Computed values

Within PBEsol, the (010) surface plane of ordered Na0.5Li0.5SbSe2 in No. 8 (8.6 Å film) is found to have a valence band maximum below the vacuum level of 4.9 eV.

Within LAK, the point defect C(N) in InN in No. 216 (1 in 16) is found to have a calculated gap between the highest occupied and lowest unoccupied levels of 0.000 eV.

As measured, bulk Bi2Te3 (R-3m) has a smallest direct gap of 0.18 eV. Within LDA, an isolated sheet of Bi2Te3 in No. 166 (2 layers) is found to have a calculated smallest direct gap of 0.600 eV.

Within PBE, the (010) surface plane of ordered Mg0.25Cd0.25Zn0.5Te in No. 8 (4.5 Å film) is found to have a calculated smallest direct gap of 2.301 eV.

An isolated sheet of ordered InTe0.5Se0.5 in No. 31 (1 layer) was studied in rev-vdW-DF2, where its hole conductivity effective mass (directional harmonic mean) equals 3.445 m_e.

LuKF4 in No. 166 was studied in PBE, where its elastic tensor component C33 equals 75.24 GPa, its elastic tensor component C44 equals 27.55 GPa, its Hill-averaged Poisson ratio equals 0.279, its isotropic aggregate V_P equals 4.226 km s⁻¹, its aggregate shear-wave velocity V_S equals 2.341 km s⁻¹ and its Θ_D (elastic) equals 307.3 K.

ordered Hf0.5Zr0.5Si0.5Ge0.5O4 in No. 119 was studied in SCAN, where its V/N equals 11 Å3/atom.

Within rVV10, ordered Zr0.75Ti0.25N in No. 221 is found to have a near-Fermi-level density of states (DOS, window half-width ≈ 0.4 eV) of 0.399 states/eV per atom.

Within PBE, CsKTe3 in Cmc21 is found to have a calculated VBM–CBM gap of 0.4 eV.

The (10-10) surface plane of GaTi2 in No. 194 (3.9 Å film) was studied in PBEsol, where its specific surface energy equals 2.3 J/m².

When ZrO2 (tetragonal, P42/nmc) is measured, the smallest direct gap is 5.87 eV (film, nanostructure, 5 nm layers in Al2O3 nanolaminate, Al2O3 absorption subtracted, optical transmission and reflection). Within LDA, the (100) surface of ZrO2 in P42/nmc (12.7 Å film) is found to have a calculated smallest direct gap of 3.261 eV.

A sheet of Sn3GeSe8 in P2/m (1 layer) was studied in r2SCAN+D3(BJ), where its valence band maximum below the vacuum level equals 6.2 eV.

Within PBEsol, the neutral point defect v(Fe) (next to 3 Co, 10 Fe and 1 Pt) in Fe6CoPt in No. 166 (32-atom cell, from the pure elements) is found to have a ΔE_f of 2.2 eV.

Within r2SCAN, the (110) surface of thortveitite-type Mg2As2O7 in C2/m (10.3 Å film) (remark: doubtful: the cells may differ in a second way, such as a distortion that only some of them made, so their differences needn't come from the stated change) is found to have a valence band maximum below the vacuum level of 8.0 eV.

In experiments on C (graphene), the work function is 4.5 eV (monolayer, neutral graphene). Within rev-vdW-DF2, an isolated sheet of 3R graphite (C) (4 layers) (remark: doubtful) is found to have a work function φ of 4.5 eV.

A neutral Mo-on-W antisite in WMoSe4 in P-6m2 (24-atom cell, from the pure elements) was studied in PBEsol (remark: doubtful: it includes the strain energy of another functional's geometry), where its ΔE_f equals -0.3 eV.

A sheet of Tl2O in R-3m (4 layers) was studied in PBE+D3, where its valence band maximum below the vacuum level equals 4.6 eV.

TaNaKAsO6 in No. 216 was studied in r2SCAN, where its formation energy from the elements equals -2.2 eV/atom.

Within PBE, the point defect P(O) (site 2 of 7) in InScSiGeO7 in No. 1 (1 in 21) is found to have a calculated maximum bandgap in the neighbourhood of the Fermi energy of 0.875 eV and a calculated gap between the highest occupied and lowest unoccupied levels of 0.875 eV.

Within HSE06@PBE, an isolated sheet of Bi3SbTe6 in No. 6 (1 layer) is found to have a valence band maximum below the vacuum level of 5.5 eV.

In the lab, bulk Ta2O5 (phase not stated) shows a band gap of 3.9 eV. Within LAK, the (001) surface plane of Ta2O5 in No. 12 (13.8 Å film) is found to have a calculated VBM–CBM gap of 2.8 eV.

The (10-10) surface plane of Ta2ZrC3 in No. 164 (8.3 Å film) was studied in r2SCAN, where its work function φ equals 4.5 eV.

Within PBEsol, the (110) surface of CoRuAl2 in P4/mmm (4.1 Å film) is found to have a nearest-neighbor distance averaged over all atoms of 2.427 Å, a film thickness measured between the outermost atomic centers of 2.216 Å and a minimum distance between any two atoms of 2.396 Å.

Within PBE, In4AsN3 in No. 215 is found to have a theoretical density of 6.303 g/cm^3, a nearest-neighbor distance averaged over all atoms of 2.283 Å, a lattice constant a of 5.335 Å, a mean bond length at the N site for 4-fold coordination of 2.249 Å and a mean bond length at the As site for 4-fold coordination of 2.520 Å.